DFT results

Compound	Method	Result
film of VSi2 on AlAs(001)	r²SCAN	interface energy 1.95 J/m²
orthorhombic CsPbBr3(010)/NaBr(100)	r2SCAN+rVV10	work of separation 0.379 J/m²; shortest distance across 2.96 Å; interface dipole 0.146 eV
Pm-3m ScRh3(100) on P4/mmm Sr2Nb5O9(001)	r2SCAN+rVV10	work of separation 2.21 J/m²; shortest distance across 2.32 Å; contact potential 2.12 eV
bilayer with W0.75Mo0.25S2 on top of HfSSe	HSE06 with r2SCAN's spin-orbit shift	calculated lower sheet's gap 1.41 eV; calculated upper sheet's gap 2.05 eV